Computed values

LAK on r²SCAN geometries predicts that an O atom (bonded to 2 In and 2 Zn; to 2 In and 1 Zn without the defect; 3.19 Å from the defect) at an O vacancy (charge +2; the missing O was bonded to 2 In and 2 Zn; nearest metals Zn at 2.2 Å, In at 2.5 Å, In at 2.6 Å, Zn at 2.7 Å and Zn at 3.1 Å) in indium zinc oxide (amorphous, 1 In per 2 Zn) (remark: such values missed their lab check; a learned potential made the glass; the sign means little, as η is near 1) has a NQCC C_Q for ¹⁷O of 2.60 MHz.
HSE06 on r²SCAN geometries predicts that an O atom (bonded to 2 Ga and 1 Zn; 3.99 Å from the defect) at an O vacancy with one H 2.6 Å away (charge -1; as H on metal; the missing O was bonded to 1 In and 2 Ga; the metals nearest to the vacant site are Ga at 1.4 Å, In at 1.9 Å, Ga at 2.1 Å, Zn at 3.1 Å and Ga at 3.4 Å) in amorphous 1:4:1 indium-gallium-zinc oxide (remark: such values missed their lab check; a learned potential made the glass; metals trap two of the electrons, and in HSE06 such forms are almost never as stable as charge +1) has a NQCC C_Q for ¹⁷O of 5.67 MHz.
r2SCAN predicts that an O atom (bonded to 1 Ga and 2 Zn; 2.68 Å from the defect) at an O vacancy with one H 3.4 Å away (charge +1; as H on metal; the missing O was bonded to 2 Ga and 1 Zn; the metals nearest to the vacant site are Ga at 1.7 Å, Ga at 2.0 Å, Zn at 2.1 Å, Ga at 3.3 Å and Zn at 3.4 Å) in gallium zinc oxide (amorphous, 2 Ga per 1 Zn) (remark: such values missed their lab check; a learned potential made the glass) has a NQCC C_Q for ¹⁷O of 5.40 MHz and an asymmetry parameter η of the electric field gradient tensor of 0.46.
r2SCAN gives an O atom (bonded to 3 In and 1 Ga; 2.39 Å from the defect) at an O vacancy (charge +2; the missing O was bonded to 2 In and 2 Ga; nearest metals Ga at 2.2 Å, Ga at 2.3 Å, In at 2.3 Å, In at 2.4 Å and Ga at 3.6 Å) in indium gallium oxide (amorphous, 3 In per 1 Ga) (remark: such values missed their lab check; a learned potential made the glass) a NQCC C_Q for ¹⁷O of 4.10 MHz and an asymmetry parameter η of the electric field gradient tensor of 0.42.
r2SCAN gives an O atom (bonded to 3 Ga; 2.39 Å from the defect) at an O vacancy (charge +2; the missing O was bonded to 3 Ga; nearest metals Ga at 1.9 Å, Ga at 2.2 Å, Ga at 2.9 Å, Ga at 3.0 Å and Ga at 3.2 Å) in Ga2O3 in the amorphous state (remark: such values missed their lab check; a learned potential made the glass; includes a lasting rearrangement of the glass) a NQCC C_Q for ¹⁷O of 6.76 MHz and an asymmetry parameter η of the electric field gradient tensor of 0.45.
LAK on r²SCAN geometries predicts that an O atom (bonded to 1 In and 2 Ga; to 1 In and 3 Ga without the defect; 2.69 Å from the defect) at an O vacancy holding one H (charge +1; as H on metal; the missing O was bonded to 3 Ga; nearest metals Ga at 2.0 Å, Ga at 2.1 Å, Ga at 2.2 Å, In at 3.5 Å and In at 3.7 Å) in indium gallium oxide (amorphous, 1 In per 5 Ga) (remark: such values missed their lab check; a learned potential made the glass) has a NQCC C_Q for ¹⁷O of 5.37 MHz.
r2SCAN gives an O atom (bonded to 2 In and 2 Zn at 2.00 to 2.45 Å) in indium zinc oxide (amorphous, 1 In per 1 Zn) (pristine, quenched model 7) (remark: such values missed their lab check; a learned potential made the glass) a NQCC C_Q for ¹⁷O of 5.25 MHz and an asymmetry parameter η of the electric field gradient tensor of 0.24.
LAK on r²SCAN geometries gives an O atom (bonded to 4 Zn; 3.65 Å from the defect) at an O vacancy (charge +2; the missing O was bonded to 2 Ga and 2 Zn; nearest metals Ga at 2.1 Å, Zn at 2.2 Å, Zn at 2.4 Å, Ga at 2.4 Å and Zn at 3.2 Å) in amorphous 2:1:3 indium-gallium-zinc oxide (remark: such values missed their lab check; a learned potential made the glass) a NQCC C_Q for ¹⁷O of 3.58 MHz.